{"compound": "TiMo3B4", "space_group": "Pmm2", "method": "PET-OMAD-S (machine-learned potential)", "formation energy from the elements [eV per atom]": -0.72}
{"compound": "Sc2TeSe", "space_group": "R-3m", "method": "r2SCAN", "formation energy from the elements [eV per atom]": -1.57}
{"compound": "MoGeSi", "space_group": "I4mm", "method": "PBEsol", "formation energy from the elements [eV per atom]": -0.40}
{"compound": "Pt5GeSi3", "space_group": "Amm2", "method": "LDA", "remark": "doubtful: it includes the strain energy of another functional's geometry", "formation energy from the elements [eV per atom]": -0.32}
{"compound": "NbW", "space_group": "Pm-3m", "method": "r2SCAN", "formation energy from the elements [eV per atom]": -0.03}
{"compound": "Ag2InBS4", "space_group": "I-4", "method": "WC", "formation energy from the elements [eV per atom]": -0.36}
{"compound": "MgB2C2", "space_group": "Pnnm", "method": "MACE-MPA-0 (machine-learned potential)", "formation energy from the elements [eV per atom]": -0.20}
{"compound": "CaCu3", "space_group": "R-3m", "method": "r2SCAN", "formation energy from the elements [eV per atom]": -0.08}
{"compound": "Be2Zn2TeSe3", "space_group": "C2", "method": "PBEsol", "formation energy from the elements [eV per atom]": -0.62}
{"compound": "Ba3SrSn2S8", "space_group": "C2", "method": "PBEsol", "formation energy from the elements [eV per atom]": -1.48}
{"compound": "Mg2BC2", "space_group": "I4/mmm", "method": "r2SCAN", "formation energy from the elements [eV per atom]": 0.03}
{"compound": "K2YTlI6", "space_group": "R3", "method": "PBEsol", "formation energy from the elements [eV per atom]": -1.45}
{"compound": "ScMnFe2Co2", "space_group": "Imm2", "method": "HSE06", "remark": "doubtful: it relaxed to a cell whose proportions differ from the given one's by over 8%", "formation energy from the elements [eV per atom]": -0.24}
{"compound": "Ag2CdSiSe3Te", "space_group": "Cm", "method": "SevenNet-l3i5 (machine-learned potential)", "formation energy from the elements [eV per atom]": -0.32}
{"compound": "La3Al", "space_group": "Pm-3m", "method": "PBEsol", "formation energy from the elements [eV per atom]": -0.20}
{"compound": "Hf3S3Se2Te", "space_group": "R3", "method": "LDA", "formation energy from the elements [eV per atom]": -1.42}
{"compound": "LuScIn4S8", "space_group": "C2/m", "method": "TM", "remark": "doubtful: it includes the strain energy of another functional's geometry", "formation energy from the elements [eV per atom]": -1.06}
{"compound": "Cs6OTeS", "space_group": "P3m1", "method": "r²SCAN+D4", "formation energy from the elements [eV per atom]": -1.21}
{"compound": "HgZnSeTe", "space_group": "P3m1", "method": "HSE06", "remark": "doubtful: it includes the strain energy of another functional's geometry", "formation energy from the elements [eV per atom]": -0.47}
{"compound": "CaNi3B", "space_group": "P4mm", "method": "PBEsol", "formation energy from the elements [eV per atom]": -0.23}
{"compound": "Sc3VRu4", "space_group": "P4/mmm", "method": "SOGGA", "formation energy from the elements [eV per atom]": -0.43}
{"compound": "LiYLuF7", "space_group": "Amm2", "method": "r2SCAN", "formation energy from the elements [eV per atom]": -4.01}
{"compound": "Nb2VW", "space_group": "Fm-3m", "method": "RPA@PBEsol", "remark": "doubtful: it includes the strain energy of another functional's geometry", "formation energy from the elements [eV per atom]": -0.01}
{"compound": "As5P3", "space_group": "P3m1", "method": "optPBE-vdW", "formation energy from the elements [eV per atom]": 0.05}
{"compound": "Nb3Al5", "space_group": "Cmmm", "method": "BEEF-vdW", "remark": "doubtful: it includes the strain energy of another functional's geometry", "formation energy from the elements [eV per atom]": -0.32}
{"compound": "TaNbN2", "space_group": "Pmm2", "method": "r²SCAN-L", "remark": "doubtful: it includes the strain energy of another functional's geometry", "formation energy from the elements [eV per atom]": -1.26}
{"compound": "Nb2AuC", "space_group": "P63/mmc", "method": "PBEsol", "formation energy from the elements [eV per atom]": -0.48}
{"compound": "Na2HfZr3N6", "space_group": "Cm", "method": "r2SCAN", "formation energy from the elements [eV per atom]": -1.62}
{"compound": "Cu3Au-type TaIr3", "method": "r²SCAN+SOC", "formation energy from the elements [eV per atom]": -0.74}
{"compound": "In2Al2PSb3", "space_group": "P-4m2", "method": "PBEsol", "formation energy from the elements [eV per atom]": -0.11}
{"compound": "Pt4Pd3Al", "space_group": "I4/mmm", "method": "LDA", "remark": "doubtful: it includes the strain energy of another functional's geometry", "formation energy from the elements [eV per atom]": -0.37}
{"compound": "PbSc2RuO6", "space_group": "R3", "method": "optB88-vdW", "remark": "doubtful: it includes the strain energy of another functional's geometry", "formation energy from the elements [eV per atom]": -2.47}